DFT results

derived from the RPA on the volume (on r²SCAN's orbitals) run on Sr(OH)2·H2O [Pmc21] finished: RPA mass density = 3.092 g/cm^3
derived from the RPA on the volume (on r²SCAN's orbitals) run on Al1 Fe4 Zr1 [F-43m] finished: RPA mass density = 6.94 g/cm^3
derived from the RPA on the volume (on r²SCAN's orbitals) run on CaY2Te4 [P2/m] finished: RPA mass density = 5.08 g/cm^3
derived from the RPA on the volume (on r²SCAN's orbitals) run on Al1 Co4 Fe1 [P3m1] finished: RPA mass density = 7.66 g/cm^3